DFT results

RPBE gives Ti at the [1-210](10-13) STGB in hcp Ru (tilt axis [1-210], boundary plane (10-13)) (one solute atom per 0.67 nm²) (remark: only its sign in r2SCAN was checked against measurements) a ΔW_sep per solute atom (Rice-Wang), solute at the most stable site of either fracture surface, negative for embrittlement of -0.09 eV.
r²SCAN predicts that oxygen vacancy in amorphous In–Zn–O (In:Zn = 5:1) (174-atom sample no. 5) (remark: a learned potential made the glass; not checked against measurements; corrected for the glass's own relaxation) has an E_m (long-range, from the deepest site), q = +2 of 0.98 eV.
r2SCAN on HSE06 geometries gives a F_As center in zinc-blende gallium monoarsenide (F-43m, No. 216) (charge +1, spin 1/2, about Cs symmetry, nucleus: Ga with 3 As at 2.40 to 2.42 Å, 4.21 Å from the atom with the most spin) (remark: this charge is never the stable one) a net spin within the atom's Voronoi cell of 0.077 electrons.
PBE0-D3(BJ) gives gaseous P(CF3)Cl2 a r(P-C) between the central atom and the ligand of 1.909 Å, a r(P-Cl) between the central atom and the ligand of 2.037 Å, a q_IAO of the central P of 0.62 e and an atoms-in-molecules (AIM) charge of the central P atom of 1.60 e.
GGA-PBEsol gives scandium-doped wurtzite GaN (8.33% of cation sites) ((0001) film at +2% biaxial strain, one quasi-random Ga44Sc4N48 cell) (remark: not checked against measurements) a c-axis longitudinal speed of sound under open-circuit conditions of 7.39 km/s.
HSE06-D3(BJ)//r2SCAN+rVV10 predicts that the reaction H* + H* → H2(g) (recombinative desorption) at the two atoms of one dimer (Ge-H and Si-H) on otherwise clean Ge(001)-2×1 (2.56 nm² cell) (remark: not checked against measurements; other bonds change too; the surface rearranged as it relaxed) has a net reaction energy to the desorbed, separated products of 1.53 eV, a pre-desorption reaction energy (to adsorbed products) of 1.44 eV and a desorption energy of the gaseous product of 0.09 eV.
HISS predicts that interstitial Cu in monoclinic HfO2 (P21/c) (net spin 0 μB at charge +1 and 1 μB at charge 0) (remark: one charge is never the lowest (negative U)) has a mass-weighted atomic displacement between the relaxed +1 and 0 charge states of 3.16 amu^½ Å and a largest single-atom relaxation between charge states +1 and 0 of 0.19 Å.
r2SCAN+rVV10 gives polar orthorhombic (Pca21) ZrO2 with Ta on 3.12% of the cation sites and N on 1.56% of the anion sites (stress-free, one quasi-random Zr31TaO63N cell) a mean net Bader charge of Ta of 2.95 e, a mean net Bader charge of Zr of 2.69 e, a mean net Bader charge of O of -1.34 e and a mean net Bader charge of N of -1.63 e.
HSE06 ΔSCF on r2SCAN+rVV10 geometries predicts that a surface O atom (bonded to H and Si, and to Mg of the adsorbate; level with the adsorbate-free surface's top heavy atom) beside the adsorbed product of the step O-Mg(C5H5)* + H2O → O-Mg(OH)* + CpH (earlier: MgCp2 binds at O-H and loses Cp as CpH) on α-cristobalite SiO2(101) surface with 4.9 single silanol groups per nm² (coverage 0.61 per nm²) (remark: its lab check passed, but had no case like this; the product may have lower forms) has an O 1s core-level binding energy (CLBE, from the surface's pre-adsorption vacuum level, aligned to one measured peak) of 539.96 eV and an O 1s binding energy shift relative to the substrate peak of 2.01 eV.
r2SCAN+rVV10 on rescaled rev-vdW-DF2 geometries predicts that substitutional Ni at the Rh site 0.2 Å below the Al/Rh-terminated RhAl(110) surface (remark: the same calculation in rev-vdW-DF2 missed its lab check on pure metals) has a substitution energy relative to bulk Rh and ferromagnetic bulk Ni of 0.88 eV and an energy of the impurity at this site relative to the same kind of site 4.3 Å deep (negative means more stable here) of -0.36 eV.
rev-vdW-DF2//r2SCAN+rVV10 predicts that the reaction RuCp2 → C10H9Ru* + H* (by C-H scission, on the surface's metal atoms; RuCp2 = bis(cyclopentadienyl)ruthenium) at a full inhibitor layer of 3-hexyne (bound by hexyne → C6H9* + ½ H2; 2.8 per nm²) on bare TiN(100) (1.78 nm² cell) (remark: not checked against measurements; a higher saddle may lie on the way; an unconfirmed saddle) has an E_TS relative to the separated reactants of 2.44 eV and a change in transition-state energy due to the inhibitor (inhibited − uninhibited, most favorable site on each) of 1.60 eV.
r2SCAN+rVV10 predicts that the B_Al–Sc_Al complex at a (11-20)-oriented 180° domain wall in wurtzite-phase AlN (the armchair inversion boundary, charge 0, defect at (0.333, 0.667, 0) and (-0.333, 0.333, -0.5) of the non-polar parent's cell, one defect per 107 Å² of wall) has a shortest bond length of Sc in the energetically favored domain of 2.03 Å and a Bader charge on Sc in the energetically favoured domain of 1.89 e.